DFT results

Crystal & Case & Theory & Remark & ε_vert(-1→0) − E_VBM(a-La2O3) [eV] & Energy gained by relaxing the defect in charge state 0 from the geometry of charge state -1 [eV] & ΔQ (0/-1) [amu^½ Å] \\
\hline
H_i point defect near the interface of a-La2O3 on a-SiO2 & a-La2O3 side, 4.0 Å from interface 1, nearest neighbors 1 La and 1 O (q = +1), 3 La (q = -1) & DFT-HSE06 & one site in one model; a metastable level; includes a wider rearrangement of the stack; the H stays a proton, with its electrons on the stack's own atoms; a charge may be bound only by the small cell; this method missed its lab check; includes rebonding & -0.09 & 2.69 & 14.7 \\